Simulation summary

Formula, Space group, Case, Theory, Result
hafnium carbide(0001) surface, "P6_3/mmc, No. 194", 4.6 Å thin film, WC, ionization potential 3.88 eV
wurtzite SiGe(10-10) surface, -, 16.9-Å-thick slab passivated with hydrogen, PBEsol, E_vac − E_CBM 3.72 eV
NbTaLi2O6, "R3, No. 146", "neutral vacancy on the Ta sublattice (VTa), supercell size: 40 atoms", PBEsol, calculated largest gap near EF 2.032 eV; calculated E_LUMO − E_HOMO 0.000 eV
SnGe(1 1 0) surface, "F-43m, No. 216", 8.6-Å-thick slab passivated with hydrogen, PBEsol, ionization potential 4.47 eV
Hf5ZrN6, P-6m2, "B substituting for N (site 1 of 3), 5.56% B", r2SCAN, cell parameter a 3.156 Å; c-axis length 16.32 Å; mean distance between the dopant and its 6 nearest neighbours 2.289 Å; volume change per atom 1.111 %
lutetium nitride(0 0 1) surface, "Fm-3m, No. 225", 7.0 Å thin film, PBE, E_vac − EF 2.77 eV
Cd2SeTe(11-20) surface, "P3m1, No. 156", 9.1 Å thin film, PBE, ionization potential 5.59 eV
AgCa, -, "(001) film, thickness ≈ 14 Å", PBEsol+D3(BJ), E_vac − EF 3.12 eV